Formula & System & Theory & Remark & ⁵⁵Mn quadrupole coupling constant CQ [MHz] \\
\hline
anatase (TiO2) & Mn_Ti center, charge 0, spin 3/2, about D2d symmetry, nucleus: Mn with 6 O at 1.89 to 1.90 Å, part of the defect and with the most spin & PBEsol on HSE06 geometries & not checked against measurements & -15.6 \\
alpha-GaN & Mn_Ga–Al_Ga complex, charge 0, spin 2, about Cs symmetry, nucleus: Mn with 4 N at 1.95 to 2.02 Å, part of the defect and with the most spin & DD-PBE0 on HSE06 geometries & not checked against measurements & -47.4 \\